Computed values

Calculations on LaCoNi$_2$ (R$\bar{3}$m, #166) with r²SCAN yield a density of 8.58 g/cm³, an energy above competing phases of 86 meV/atom, a cohesive energy of 4.61 eV/atom and a states at Fermi level of 0.79 per eV per atom.

Calculations on Cs2CdSiO4 (I-4) with r²SCAN yield a density of 5.24 g/cm³, an energy above competing phases of 11 meV/atom and a cohesive energy of 4.48 eV/atom.

Calculations on Li$_4$(SO$_4$)S (I4$_1$/amd, #141) with r²SCAN yield a density of 1.91 g/cm³ and a cohesive energy of 4.15 eV/atom.

With r²SCAN, we obtain for Ti$_3$Nb$_7$Ge$_6$ (P$\bar{6}$2m, #189) a density of 7.58 g/cm³, an energy above competing phases of 61 meV/atom, a cohesive energy of 5.70 eV/atom and a states at Fermi level of 0.59 per eV per atom.

Calculations on YNiGe2 (Cmcm) with r²SCAN yield a density of 6.91 g/cm³, an energy above competing phases of -16 meV/atom, a cohesive energy of 4.88 eV/atom and a states at Fermi level of 0.40 per eV per atom.

Calculations on U2RhC2 (I4/mmm) with r²SCAN yield a density of 13.17 g/cm³, an energy above competing phases of -7 meV/atom, a cohesive energy of 6.75 eV/atom and a states at Fermi level of 0.71 per eV per atom.

Calculations on WIr$_2$ (Cmcm, #63) with r²SCAN yield a density of 21.53 g/cm³, an energy above competing phases of 23 meV/atom, a cohesive energy of 7.75 eV/atom and a states at Fermi level of 0.59 per eV per atom.

Calculations on Li11Ir7Pt4Ga22 (I4/mmm) with r²SCAN yield a density of 10.17 g/cm³, an energy above competing phases of 9 meV/atom, a cohesive energy of 4.04 eV/atom and a states at Fermi level of 0.32 per eV per atom.

With r2SCAN+rVV10, we obtain for Sc$_2$Pt$_2$Hg (Pmmn, #59) a density of 11.70 g/cm³, an energy above competing phases of 49 meV/atom, a cohesive energy of 5.28 eV/atom and a states at Fermi level of 0.60 per eV per atom.

Calculations on Ba$_4$Ge$_4$H (Pmmn, #59) with r2SCAN+rVV10 yield a density of 5.29 g/cm³, an energy above competing phases of -1 meV/atom, a cohesive energy of 3.77 eV/atom and a states at Fermi level of 0.17 per eV per atom.

Calculations on BaPtGa (P2$_1$3, #198) with r2SCAN+rVV10 yield a density of 8.37 g/cm³, an energy above competing phases of -82 meV/atom, a cohesive energy of 4.69 eV/atom and a states at Fermi level of 0.64 per eV per atom.

Calculations on Zr$_3$Cu$_4$Ge$_4$ (Immm, #71) with r²SCAN yield a density of 7.86 g/cm³, an energy above competing phases of 16 meV/atom, a cohesive energy of 4.90 eV/atom and a states at Fermi level of 0.44 per eV per atom.